Calculated properties

r2SCAN predicts that the fcc Ir Σ3(111)[1-10] symmetric tilt GB (coherent twin) with Al solute (substitutional at Ir site, 3.12 solute atoms/nm²) has a minimum Al-Ir distance of 2.70 Å, a Bader charge q<sub>B</sub> of the Al impurity of 2.30 e and an expansion normal to the boundary relative to the clean boundary of -0.01 Å.